Computed values

Co1 Ga3 [#62]
functional: DFT (r2SCAN)
450 nm reflectance: 51 %
550 nm reflectance: 49 %
633 nm reflectance: 51 %
650 nm reflectance: 51 %